the homogeneous gas reaction in which MoF5 and Si2H6 swap ligands to yield MoHF4 and SiH3SiH2F was studied in PBE0-D3(BJ)//ωB97X-D3(BJ) (ωB97X-V for some structures) (remark: not checked against measurements), where its activation enthalpy at 298 K (from separated reactants, doublet path) equals 40.5 kJ/mol.

Within RPBE, a near-interface Si dangling bond with two C and one N back-bonds at nitrided SiO₂ on 4H-SiC(112̄0) (0.6 Å into the 4H-SiC from interface 1, total charge 0, reaction: Si-H + H′2 → Si-H′ + HH′) (remark: one path at one site in one model; an end point may not be fully relaxed; the same calculation in HSE06 missed its lab check) is found to have an energy of the initial state relative to the neutral passivated site alone and H2 in the gas of 0.88 eV, an energy of the transition state relative to the neutral passivated site alone and H2 in the gas of 2.84 eV and an energy of the final state relative to the neutral passivated site alone and H2 in the gas of 1.18 eV.

O_i defect in amorphous In-Ga oxide, cation ratio In:Ga = 1:1 (at a site where it rests at charge 0 as a peroxide ion, with O bonded to Ga at 1.96 Å, Ga at 2.01 Å, and O bonded to Ga at 1.89 Å, Fermi level at the conduction band minimum, against ½O2) was studied in HSE06 (relaxed in HSE06) (remark: a learned potential made the glass; not checked against measurements, and a related check on crystals missed; one site in one model), where its formation energy (charge 0) equals 1.12 eV, its formation energy (charge -1) equals 0.45 eV and its formation energy (charge -2) equals -0.81 eV.

The band of the bend of SiH bonded to three Si (the higher in wavenumber of 2 such; one mode per cell) at the reacting site after the step Si2H5* → SiH* + SiH4(g) (at two bonded surface atoms (Si-Si2H5 and Si-H)) on otherwise H-covered Si(110) (1.3 nm² cell) was studied in r2SCAN+rVV10 (remark: not checked against measurements; this method's intensities are noisy on Si and Ge, and weak ones by twofold or more; the product may have lower forms), where its infrared intensity (per cell, field normal to the surface) equals 0.2 km/mol.

V_O–2H complex near the interface of a-Al2O3 on a-InGaZn4O7 (within non-crystalline Al2O3, 0.4 Å from interface no. 2) was studied in HSE06 hybrid DFT (remark: one site in one model; includes a wider rearrangement of the stack; not checked against measurements), where its binding energy (positive if bound) relative to 2 free H atoms (charge 0 before and after) equals 4.58 eV.

the gas-phase dissociative ionization e⁻ + ZnMe(GeH3) → Zn(GeH3)⁺ + CH3 + 2 e⁻ was studied in r2SCAN-D4//ωB97X-D3(BJ) (remark: not checked against measurements), where its thermochemical threshold energy at 0 K equals 9.83 eV.

Shear displacement of 1/2[11-1] across the (112) slip plane in TaAl3 in I4/mmm, no. 139 (interplanar spacing 2.29 Å at the slip plane) was studied in LDA on r2SCAN geometries (remark: not checked against measurements), where its unstable stacking fault energy (relaxed only along the normal) equals 1823 mJ/m².

O-vacancy defect in an a-In-Zn-O film composition of In:Zn = 2:1 (atomic) (Δμ = 0 relative to ½O2, EF = CBM, sample 1 with 168 atoms) was studied in r2SCAN meta-GGA (remark: a learned potential made the glass; not checked against measurements), where its lowest formation energy plus long-range migration barrier (charge +2) equals 2.09 eV.

the 180° domain wall on (11-20) in wurtzite AlN (the armchair inversion boundary, at +5% biaxial strain across the polar axis) was studied in r2SCAN+rVV10 (remark: not checked against measurements; small changes of the gap are unreliable), where its computed band gap (of a single domain, on the supercell's k-mesh) equals 3.86 eV, its computed band gap (with the walls, on the supercell's k-mesh) equals 3.77 eV, its valence band edge relative to a single domain's equals 0.07 eV and its conduction band edge relative to a single domain's equals -0.03 eV.

Within HSE06 on r2SCAN geometries, an O atom (bonded to 2 In and 1 Zn at 1.86 to 2.06 Å) in low-density amorphous InGaZnO4 (5.24 g/cm³) (melt-quench model no. 1, without defects) (remark: such values missed their lab check; a learned potential made the glass) is found to have a quadrupole coupling C_Q of ¹⁷O of 3.16 MHz.

Within RPBE, a 3-atom Ni cluster on Ru(0001), with a quarter layer of O in hcp hollows (2×2) (lowest form found, unreacted with the surface) (remark: the same calculation in r2SCAN+rVV10 missed its lab check; rests on an intact structure that is metastable against reacting with the surface) is found to have a binding energy per atom against isolated adatoms (positive if bound) of 0.34 eV, an energy to detach one atom as an isolated adatom of 0.89 eV, an energy per atom relative to the bulk metal of 0.76 eV and a binding energy per atom against free atoms (positive if bound) of 3.37 eV.

Within harmonic transition-state theory on RPBE//rev-vdW-DF2, SiCl3I* dissociation to SiCl3* + I* on the CoSi(100) surface exposing both Co and Si (remark: the reactant is unbound in this method, so this means little) is found to have a log10 of the forward rate constant in s⁻¹ (200 °C) of 10.7, a log10 of the forward rate constant in s⁻¹ (300 °C) of 11.1 and a log10 of the forward rate constant in s⁻¹ (400 °C) of 11.3.

Zr2Ni7 in C2/m, no. 12 (at the r2SCAN equilibrium geometry, lattice constants ordered a < c < b) was studied in HSE06 hybrid DFT, where its mean Fermi velocity equals 4.22 ×10⁵ m/s.

A Si dangling bond (backed by two Ge and one O) with P in place of the Si (charge 0; 0.3 Å into the Si0.75Ge0.25 from the Si0.75Ge0.25/SiO2 interface at the channel's lower face; nearest its centre are P at 0.0 Å, O at 1.6 Å and Ge at 2.4 Å) in a stack of HfO2/SiO2/Si0.75Ge0.25(001) (channel strained to Si) was studied in PBEsol on HSE06 geometries (remark: atoms' shifts narrowly missed their lab check; one small model of the interface; the alloy is an ordered stand-in), where its initial-state O 1s binding-energy shift caused by the defect (one atom 1.6 Å from the defect's centre) equals 0.41 eV, its initial-state Ge 2p binding-energy shift caused by the defect (mean over 2 atoms 2.4 Å from the defect's centre) equals 0.12 eV, its initial-state Si 2p binding-energy shift caused by the defect (one atom 3.2 Å from the defect's centre) equals 0.10 eV, its initial-state Si 2p binding-energy shift caused by the defect (mean over 2 atoms 3.9 Å from the defect's centre, the lower in value of 2 sorts there) equals -0.01 eV, its initial-state Si 2p binding-energy shift caused by the defect (one atom 3.9 Å from the defect's centre, the higher in value of 2 sorts there) equals 0.04 eV and its initial-state Si 2p binding-energy shift caused by the defect (mean over 2 atoms 4.0 Å from the defect's centre) equals 0.01 eV.

S solute at a Σ17 [001](410) symmetric tilt GB in fcc Cu (one solute per 0.79 nm² of boundary area) was studied in DFT (PBEsol) (remark: only its sign in r2SCAN was checked against measurements), where its Rice-Wang change in the work of separation per solute atom (negative if embrittling) (solute left where the cleavage finds it) equals -1.53 eV.

Within HSE06 hybrid DFT, a substitutional copper impurity at the silicon site (Cu_Si) in zinc-blende Si0.5Ge0.5 in F-43m, no. 216 (an ordered alloy, charge 0, spin 1/2, about Cs symmetry, nucleus: Cu with 4 Ge at 2.33 to 2.39 Å, part of the defect, 2.39 Å from the atom with the most spin) (remark: transition-metal guests' couplings missed their lab check; not the lowest state that a search found; not HSE06's ground state; probably depends on the cell's size; a mean over unlike nuclei or directions; sensitive to the k-mesh; much of the isotropic part may be the PAW potential's error; rough, as it's sensitive to the k-mesh; the orbital term is left out, and may be large) is found to have an isotropic ⁶³Cu hyperfine coupling a of -56.0 MHz.

the fcc Ir(111) / 4 atomic planes of hcp Ti(0001) / fcc Ir(111) junction (listed from the bottom up, matched at 16:13:16 surface cells, strained by up to 1.8%, each crystal's close-packed rows turned from the last one's by 14° then 14°, the two leads twinned) was studied in r2SCAN meta-GGA (remark: an idealized interface), where its interlayer spacing (between the Ti and the upper Ir) equals 2.17 Å and its shortest Ti-Ir distance (between the Ti and the upper Ir) equals 2.38 Å.

The etch step *MoOF2 + *F → MoOF3(g) (the Mo is an adatom, and takes F from the terrace) on Mo(110) with 3.6 F per nm² on its terrace (1.12 nm² cell) was studied in r2SCAN+rVV10, where its zero-point correction to the activation barrier equals -0.01 eV.

Within transition-state theory on optB88-vdW//r2SCAN+rVV10, the reaction O-H* + MoOCl4 → O-MoOCl3* + HCl at a full inhibitor layer of acetylacetone (enol) (bound by Hacac + OH* → C5H7O2* + H2O; 3.6 per nm²), less one molecule per cell, on a-Al2O3 with a surface OH coverage of 7.2 per nm² (cell footprint 1.11 nm², gas pressure set to 10 Pa) (remark: not checked against measurements; one patch of a glass that a learned potential made; the slab has a lower form; with estimated vibrations) is found to have a Arrhenius activation energy of desorption of the gaseous product (400 °C) of 0.26 eV and a log10 of the rate constant of desorption of the gaseous product in s⁻¹ (400 °C) of 12.3.

Substitutional Au solute on the Ta site at a coherent (112) twin boundary in Ta in Im-3m, no. 229 (translated along the interface relative to the ideal geometry) was studied in r2SCAN meta-GGA (remark: not checked against measurements), where its segregation energy (on the site nearest the fault plane, negative if bound) equals 0.042 eV.

Within scalar-relativistic LDA, an isolated system of one neutral vanadium atom and one neutral palladium atom (lowest potential curve found, separated-atom asymptote set to zero) (remark: not checked against measurements) is found to have an interaction energy (0.6 Å apart) of 979.9 eV, an interaction energy (0.7 Å apart) of 540.2 eV, an interaction energy (0.8 Å apart) of 307.6 eV, an interaction energy (0.9 Å apart) of 181.9 eV, an interaction energy (1 Å apart) of 109.8 eV and an interaction energy (1.1 Å apart) of 65.99 eV.

H2 on hydroxylated monoclinic ZrO2(-111) with 4.5 bridging OH per nm² (molecularly adsorbed at 0.75 per nm²) was studied in rev-vdW-DF2//r2SCAN+rVV10 (remark: not checked against measurements), where its adsorption energy (negative if bound) equals -0.14 eV.

Within ωB97M-V//ωB97X-D3(BJ), the gas-phase dissociative ionization e⁻ + TaBr2 → TaBr + Br⁺ + 2 e⁻ (remark: not checked against measurements; includes a large, rough spin-orbit shift; a ground state's spin is unsure) is found to have a thermochemical threshold energy at 0 K of 15.91 eV.

Within PBE0-D3(BJ)//ωB97X-D3(BJ), the gas-phase dissociative electron attachment e⁻ + MoCp(allyl)(CO) → Mo(allyl)(CO)⁻ + Cp (remark: not checked against measurements; a ground state's spin is unsure) is found to have a thermochemical threshold energy at 0 K of 3.49 eV.